Computed values

Within TASK, a Si dangling bond (backed by three Si, a centre of the Pb family) near the interface of SiO2 on Si(111), model 2 (Si side of interface 2, d = 1.1 Å) (remark: one site in one model; the same calculation in HSE06 failed its lab check) is found to have an energy of the 0/-1 charge transition level above the valence-band maximum of silicon of 0.70 eV.